Formula	Theory	Remark	Adatom adsorption energy, E_ads = E(slab+atom) − E(slab) − E(atom) [eV]
a single P adatom on Re(0001)	PBEsol	not checked against measurements	-5.711
single adsorbed tungsten atom on (110)-oriented tantalum strained 3% in biaxial tension	r2SCAN+rVV10	this method missed its lab check on metal adatoms; the program warned about an electronic state	-6.599
Ga on 1L 1T-ZrS2 (one adsorbed atom)	rev-vdW-DF2	the same calculation in r2SCAN+rVV10 missed its lab check on metal adatoms	-2.591
single Ta adatom on monolayer h-BN under 3% of biaxial tension	PBEsol	the same calculation in r2SCAN+rVV10 missed its lab check on metal adatoms	-1.419
single Pd adatom on θ-TaN(0001), with a full layer of NH in the places of the next N	r2SCAN+rVV10	this method missed its lab check on metal adatoms; the program warned about an electronic state; the slab's magnetism may be an artefact; an idealized termination	-1.371
isolated Ga adatom on Ru(10-10)	r2SCAN+rVV10	this method missed its lab check on metal adatoms; the slab's magnetism may be an artefact	-4.437
isolated S adatom on Pt(100)	PBEsol	not checked against measurements	-6.308
single Mo adatom on one pseudomorphic layer of Ru grown on W(110)	r2SCAN+rVV10	this method missed its lab check on metal adatoms; the slab's magnetism may be an artefact; the clean slab's structure differs between functionals; the added element's arrangement is assumed	-7.372